Calculated properties

Crystal  Case  Functional  Remark  Result
α-cristobalite SiO<sub>2</sub>(101) surface with 4.9 single silanols/nm²  etch step (*O)3Si(SH) + HF(g) → (*O)2SiF(SH) + *OH (HF breaking the Si-O back bond), 1.63 nm² cell  r²SCAN+rVV10  -  highest occupied level of the slab (before the step, relative to vacuum) -7.30 eV; lowest unoccupied level of the slab (before the step, relative to vacuum) -1.63 eV; change in the cell's outward dipole (with the products adsorbed, from the surface before the step) 0.15 e Å
Si(110), with one H on each top Si atom  etch step (*Si)(*SiH)2SiH + CF2(g) → (*Si)(*SiH)SiH-CF2-*SiH (CF2 inserting into the Si-Si chain bond), 1.25 nm² cell  r²SCAN+rVV10  its k-points omit Γ, so the gap may be too wide  highest occupied level of the slab (before the step, relative to vacuum) -5.31 eV; lowest unoccupied level of the slab (before the step, relative to vacuum) -3.23 eV
4H-SiC(0001) surface with each topmost Si atom terminated by one H atom  etch step (*C)3SiH + F2(g) → (*C)2SiHF + *CF (F2 breaking the Si-C back bond), 0.98 nm² cell  r²SCAN+rVV10  on the hexagonally stacked one of this polytype's two terraces  highest occupied level of the slab (before the step, relative to vacuum) -6.14 eV; lowest unoccupied level of the slab (before the step, relative to vacuum) -3.29 eV
Ge(100)-2×1 with the dangling bond of every dimer atom saturated by one H  etch step (*Ge)2(*GeH)GeH + HF(g) → (*Ge)2(*GeH)GeF + H2(g) (HF replacing H), 1.28 nm² cell  r²SCAN+rVV10  its k-points omit Γ, so the gap may be too wide  highest occupied level of the slab (before the step, relative to vacuum) -4.92 eV; lowest unoccupied level of the slab (before the step, relative to vacuum) -3.54 eV; highest occupied level of the slab (after the step, with any gaseous product gone, relative to vacuum) -5.22 eV
CoCl2(10-14)  1.49 nm² cell  HSE06-D3(BJ)//r²SCAN+rVV10  -  highest occupied level of the slab (relative to vacuum) -7.62 eV; lowest unoccupied level of the slab (relative to vacuum) -3.72 eV
unpassivated MnO(100) surface  1.35 nm² cell  r²SCAN+rVV10  -  highest occupied level of the slab (relative to vacuum) -3.93 eV; lowest unoccupied level of the slab (relative to vacuum) -2.21 eV
amorphous Si<sub>3</sub>N<sub>4</sub> surface with 4.3 NH<sub>2</sub> nm⁻² and 4.3 NH nm⁻²  inhibitor layer of 1,2,4-triazole (bound by triazole + NH2* → C2H2N3* + NH3), 1.16 nm² cell, 0.9 molecules per nm²  r²SCAN+rVV10  one patch of a glass that a learned potential made; the slab has a lower form; this layer may not form  highest occupied level of the slab (relative to vacuum) -5.08 eV; lowest unoccupied level of the slab (relative to vacuum) -1.13 eV
initially bare m-HfO<sub>2</sub>(-111) after substitution of 5.3 O/nm² by 2 Cl per O removed  1.31 nm² cell  HSE06//r²SCAN+rVV10  a rebuilt layer, which a real surface needn't reach  highest occupied level of the slab (relative to vacuum) -8.86 eV; lowest unoccupied level of the slab (relative to vacuum) -4.36 eV
amorphous WO3 with 4.1 OH per nm² (a model of tungsten's native oxide)  full inhibitor layer of ethanol (bound by EtOH + OH* → C2H5O* + H2O), 1.46 nm² cell, 3.4 molecules per nm²  r²SCAN+rVV10  another form might fill its gaps; one patch of a glass that a learned potential made; this layer may not form  highest occupied level of the slab (relative to vacuum) -6.83 eV; lowest unoccupied level of the slab (relative to vacuum) -4.09 eV
(10-10) face of AlN with all outermost Al singly NH<sub>2</sub>-terminated and all outermost N singly H-terminated  reaction N-AlMe2* + N → N-AlMe(CH2)* + NH (hydrogen abstraction by a radical; following N-H* + AlMe3 → N-AlMe2* + CH4; the grafted Al is bonded to one N and one NH2 of the surface), 0.93 nm² cell  r²SCAN+rVV10  -  highest occupied level of the slab (before the step, relative to vacuum) -5.53 eV; lowest unoccupied level of the slab (before the step, relative to vacuum) -1.35 eV; change in the cell's outward dipole (at the transition state, from the surface before the step) -0.19 e Å
(100) surface of Si<sub>0.5</sub>Ge<sub>0.5</sub> in the 2×1 reconstruction with one F at each end of every dimer  etch step (*Ge)(*GeF)(*Si)SiF + F2(g) → (*Ge)(*GeF)SiF2 + *SiF (F2 breaking the Si-Si back bond), at the Si that starts bonded to F at 1.59, Si at 2.35, Ge at 2.39 and Ge at 2.47 Å, whose 2.35 Å bond breaks, 1.22 nm² cell  r²SCAN+rVV10  its k-points omit Γ, so the gap may be too wide; one random arrangement of the alloy  highest occupied level of the slab (before the step, relative to vacuum) -7.05 eV; lowest unoccupied level of the slab (before the step, relative to vacuum) -5.64 eV; highest occupied level of the slab (after the step, with any gaseous product gone, relative to vacuum) -7.09 eV; lowest unoccupied level of the slab (after the step, with any gaseous product gone, relative to vacuum) -5.47 eV
bare monoclinic ZrO<sub>2</sub>(001) slab  etch step HF(g) → F (on 1 Zr) + H (on 1 O) (HF splitting its H-F bond, starting over Zr and O), 1.07 nm² cell  r²SCAN+rVV10  the surface is metastable, as it has a lower form  highest occupied level of the slab (before the step, relative to vacuum) -7.34 eV; lowest unoccupied level of the slab (before the step, relative to vacuum) -3.37 eV; change in the cell's outward dipole (with the products adsorbed, from the surface before the step) -0.16 e Å
amorphous Al2O3 with 7.2 OH per nm²  inhibitor layer of ethanol (bound by EtOH + OH* → C2H5O* + H2O), 1.11 nm² cell, 0.9 molecules per nm²  r²SCAN+rVV10  one patch of a glass that a learned potential made; the slab has a lower form  highest occupied level of the slab (relative to vacuum) -6.64 eV; lowest unoccupied level of the slab (relative to vacuum) -2.03 eV
H-covered diamond(111)  neutral Sn atom on C's site, 0.88 nm² cell  r²SCAN+rVV10  includes a rearrangement of the surface; its k-points omit Γ, so the gap may be too wide  highest occupied level of the slab (with Sn in the top atomic layer, relative to vacuum) -3.27 eV; lowest unoccupied level of the slab (with Sn in the top atomic layer, relative to vacuum) -0.56 eV; highest occupied level of the slab (with Sn in the second atomic layer, relative to vacuum) -3.48 eV; lowest unoccupied level of the slab (with Sn in the second atomic layer, relative to vacuum) -0.55 eV
initially bare wurtzite ZnO(10-10), after replacing 3.0 O per nm² by S  1.34 nm² cell  HSE06//r²SCAN+rVV10  -  highest occupied level of the slab (relative to vacuum) -6.63 eV; lowest unoccupied level of the slab (relative to vacuum) -4.55 eV